β-Si<sub>3</sub>N<sub>4</sub>(0001) functionalized with 6.0 NH<sub>2</sub> and 6.0 NH per square nanometer, reaction N-H* + Nb(OEt)5 → N-Nb(OEt)4* + EtOH (first ligand exchange), 1.50 nm² surface cell; transition-state theory on r2SCAN+rVV10 (remark: this method missed its lab check on barriers; the products lie above the transition state); base-10 logarithm of the forward reaction rate constant (s⁻¹) from the adsorbed complex at 100 °C: 2.9; base-10 logarithm of the forward reaction rate constant (s⁻¹) from the adsorbed complex at 200 °C: 5.0; base-10 logarithm of the forward reaction rate constant (s⁻¹) from the adsorbed complex at 300 °C: 6.4; base-10 logarithm of the forward reaction rate constant (s⁻¹) from the adsorbed complex at 400 °C: 7.3
bare Ir(111), reaction Et* → CH2=CH2* + H* (ligand's decomposition on a metal; following C2H6 → Et* + H), 1.02 nm² cell; transition-state theory on RPBE//r2SCAN+rVV10; log10 k (k in s⁻¹) at 100 °C: 5.4; log10 k (k in s⁻¹) at 200 °C: 6.9; log10 k (k in s⁻¹) at 300 °C: 7.9; log10 k (k in s⁻¹) at 400 °C: 8.7
clean Ge(111)-(2×2) with adatoms, reaction Ga(C2H5)3(g) → Ga(C2H5)2* + C2H5* (dissociative adsorption; Ga(C2H5)2 goes to the Ge rest atom and C2H5 to the Ge adatom) at an adatom and the nearest rest atom (bare Ge and bare Ge), surface cell area 1.66 nm²; transition-state theory on HSE06-D3(BJ)//r2SCAN+rVV10 (remark: r2SCAN+rVV10 missed its lab check on barriers); log10 of the surface reaction rate constant in s⁻¹, starting from the adsorbed state, at 300 °C: 8.8; log10 of the surface reaction rate constant in s⁻¹, starting from the adsorbed state, at 400 °C: 9.4; log10 of the surface reaction rate constant in s⁻¹, starting from the adsorbed state, at 500 °C: 9.8
hydroxylated rutile SnO<sub>2</sub>(110) with 4.7 terminal OH and 4.7 bridging OH per nm², reaction OH* + H2S → SH* + H2O (surface group's replacement), surface cell area 1.29 nm²; transition-state theory on HSE06-D3(BJ)//r2SCAN+rVV10 (remark: not checked against measurements; sensitive to the slab's thickness); log10 of the surface reaction rate constant in s⁻¹, starting from the adsorbed state, at 300 °C: 1.1; log10 of the surface reaction rate constant in s⁻¹, starting from the adsorbed state, at 400 °C: 2.7
amorphous SiO2 with 4.1 OH per nm², etch step (*O)3Si(OH) + HF(g) + HF(g) → (*O)2SiF(OH) + *OH + HF(g) (HF breaking the Si-O back bond, with a second HF as the proton's relay), at a site where one Si atom starts bonded to O at 1.60, O at 1.63, O at 1.64, O at 1.64 Å, 1.45 nm² cell; transition-state theory on r2SCAN+rVV10 (remark: this method missed its lab check on barriers; one patch of a glass that a learned potential made; one site of one small amorphous model; the surface is metastable, as it has a lower form); log10 of the surface reaction rate constant in s⁻¹ at 25 °C, from the adsorbed state: -7.9; log10 of the surface reaction rate constant in s⁻¹ at 250 °C, from the adsorbed state: 0.7; log10 of the surface reaction rate constant in s⁻¹ at 600 °C, from the adsorbed state: 5.2
(-111) crystal plane of beta-phase ZrF<sub>4</sub>, as a surface, ligand transfer F* + AlH(CH3)2 → H* + AlF(CH3)2, which hands H to a top Zr atom (originally bonded to 6 F), surface unit cell of 1.80 nm²; transition-state theory on RPBE//r2SCAN+rVV10 (remark: r2SCAN+rVV10 missed its lab check on barriers; a higher saddle may lie on the way; a lower path may exist; the products lie above the transition state); log10 of the surface reaction rate constant in s⁻¹ at 150 °C, from the adsorbed state: 9.2; log10 of the surface reaction rate constant in s⁻¹ at 250 °C, from the adsorbed state: 10.0; log10 of the surface reaction rate constant in s⁻¹ at 350 °C, from the adsorbed state: 10.5
pristine bixbyite Y<sub>2</sub>O<sub>3</sub>(111) surface, ligand transfer O* + MoF6 → O-MoF5* + F*, which hands F to a top Y atom (originally bonded to 5 O), surface unit cell of 1.94 nm²; transition-state theory on HSE06-D3(BJ)//r2SCAN+rVV10 (remark: not checked against measurements; a higher saddle may lie on the way; the barrier may be largely the molecule's release from another site); log10 of the surface reaction rate constant in s⁻¹ at 150 °C, from the adsorbed state: 6.0; log10 of the surface reaction rate constant in s⁻¹ at 250 °C, from the adsorbed state: 7.4; log10 of the surface reaction rate constant in s⁻¹ at 350 °C, from the adsorbed state: 8.3
otherwise H-terminated diamond (111) surface, reaction H2O(g) → OH* + H* (dissociative adsorption) at two neighbouring top atoms (bare C and bare C), surface cell area 0.88 nm²; transition-state theory on HSE06-D3(BJ)//r2SCAN+rVV10 (remark: r2SCAN+rVV10 missed its lab check on barriers; a spin crossing wasn't calculated; a structure isn't fully relaxed); log10 of the surface reaction rate constant in s⁻¹, starting from the adsorbed state, at 700 °C: 8.6